We ran r2SCAN on Y₃BiO₇ (P-1, no. 2) (calculated at 600 K) and found that its lattice component of thermal conductivity (κl) is 1.9 W/(m·K), its isotopically pure lattice thermal conductivity is 1.9 W/(m·K), its lattice thermal conductivity of a polycrystal with 100 nm grains is 1.6 W/(m·K), its phonon thermal diffusivity is 0.68 mm²/s, its heat capacity at constant volume (Cv) is 2.82 MJ/(m³ K) and its heat-capacity-weighted anharmonic linewidth-to-frequency ratio in percent is 7.2.